Computed values

When substitutional iridium on the silicon site in α-quartz SiO2 (No. 154) (charge 0, spin 3/2, about C1 symmetry, nucleus: O with 2 Si at 1.60 to 1.61 Å, 4.1 Å from the atom with the most spin) is calculated with HSE06, the ¹⁷O principal hyperfine coupling constant (smallest in magnitude) is -0.22 MHz, the ¹⁷O A-tensor eigenvalue of intermediate magnitude is -0.42 MHz, the ¹⁷O HFC principal value Aii (greatest in magnitude) is -2.50 MHz and the core-polarisation term of the isotropic ¹⁷O HFCC is 0.54 MHz.